First-principles data

Crystal  Space group  Case  Method  Remark  Result
Al2Ga4Sb2PN3  Pm  +1.6% uniaxial strain along [001]  GGA-PBEsol  -  maximum distance from Sb to its first-shell neighbors 2.768 angstrom; average Poisson strain -0.451 %
Sn2Cu5Ag4Sb  Cm  -4.5% biaxial strain in the (001) plane  GGA-PBEsol  doubtful  maximum distance from Sb to its first-shell neighbors 2.958 angstrom
chromium diantimonide (CrSb2)  Fdd2  -1.5% biaxial strain in the (010) plane  GGA-PBE  -  maximum distance from Sb to its first-shell neighbors 2.892 angstrom; out-of-plane strain normal to (010) 0.782 %
ordered Sb2Se1.5Te1.5  Pmn21  -1% biaxial strain in the (010) plane  PBE+D3(BJ)  -  maximum distance from Sb to its first-shell neighbors 3.585 angstrom; out-of-plane strain normal to (010) 1.038 %
NbSb2  C2/m  +1.6% biaxial strain in the (010) plane  r2SCAN meta-GGA  -  maximum distance from Sb to its first-shell neighbors 3.068 angstrom; out-of-plane strain normal to (010) -1.148 %
LiSbSe2  Cm  +3% biaxial strain in the (001) plane  DFT-LDA  -  maximum distance from Sb to its first-shell neighbors 3.104 angstrom; out-of-plane strain normal to (001) -1.540 %
Al3As2Sb  Imm2  +1.6% uniaxial strain along [100]  GGA-PBEsol  -  maximum distance from Sb to its first-shell neighbors 2.659 angstrom; average Poisson strain -0.420 %
NaSb  P21/c  +3% uniaxial strain along [100]  GGA-PBE  -  maximum distance from Sb to its first-shell neighbors 3.475 angstrom; average Poisson strain -0.971 %
Ga5As4Sb  Cm  +1.5% uniaxial strain along [010]  GGA-PBEsol  -  maximum distance from Sb to its first-shell neighbors 2.625 angstrom; average Poisson strain -0.349 %
BiIn2Ni6Sb  Pmm2  -1% biaxial strain in the (100) plane  r2SCAN meta-GGA  -  maximum distance from Sb to its first-shell neighbors 2.738 angstrom; out-of-plane strain normal to (100) 0.961 %
InCuCoSb  Pmn21  +1.2% biaxial strain in the (001) plane  GGA-PBE  -  maximum distance from Sb to its first-shell neighbors 2.742 angstrom; out-of-plane strain normal to (001) -1.122 %
ordered In0.5Ga0.5P0.5Sb0.5  Pmm2  +2.4% biaxial strain in the (100) plane  GGA-PBEsol  -  maximum distance from Sb to its first-shell neighbors 2.788 angstrom; out-of-plane strain normal to (100) -1.579 %
Zn4ZrSrSb4  P2/m  -1.5% biaxial strain in the (001) plane  GGA-PBEsol  -  maximum distance from Sb to its first-shell neighbors 3.173 angstrom
BiSbTe3  Cm  at 2 GPa  PBE+D3(BJ)  -  maximum distance from Sb to its first-shell neighbors 3.236 angstrom; change in cell volume -5.212 %
KSbO3  Pnma  +1.2% biaxial strain in the (100) plane  GGA-PBEsol  -  maximum distance from Sb to its first-shell neighbors 2.019 angstrom; out-of-plane strain normal to (100) -0.611 %
indium antimonide (InSb)  Pmmn  -2.25% uniaxial strain along [100]  GGA-PBE  -  maximum distance from Sb to its first-shell neighbors 3.331 angstrom